Calculated properties

We ran DFT (r2SCAN) on Cu5Au6Zn (Immm, No. 71) and found that its number of 3d electrons per copper atom in filled states is 9.8, its band center ε_3d − EF of occupied Cu states is -2.56 eV, its number of 5d electrons per gold atom in filled states is 9.8, its band center ε_5d − EF of occupied Au states is -4.92 eV, its number of 3d electrons per zinc atom in filled states is 10 and its band center ε_3d − EF of occupied Zn states is -7.84 eV. We ran DFT (r2SCAN) on Zr7Pt3 (P63mc, No. 186) and found that its density of states at the Fermi level is 1.04 per eV per atom. When AgSn (P21/m, No. 11) is calculated with DFT (r2SCAN), the real part of the relative permittivity at 633 nm is -18 and the optical dielectric constant (imaginary part, 633 nm) is 20. When Na2FeAlO4 (P2/m, No. 10) is calculated with r2SCAN+U shifted to the HSE06 gap, the refractive index along c* at a wavelength of 589 nm is 1.78, the refractive index at 589 nm for light polarized along b is 1.92 and the refractive index at 589 nm for light polarized along a is 1.94. We ran r2SCAN+U+rVV10 on CsK2MnBr5 (I4/mcm, No. 140) and found that its heat of formation is -1.77 eV/atom. We ran r2SCAN+rVV10 on C13H20O4 (C2) and found that its NN C–H separation is 1.09 angstrom and its NN C–O separation is 1.21 angstrom. When TlCrTeO6 (P-31c, No. 163) is calculated with hybrid DFT (HSE06), the calculated band gap is 1.72 eV. When La2LuSbO7 (Imma, No. 74) is calculated with DFT (r2SCAN), the heat of formation is -3.20 eV/atom.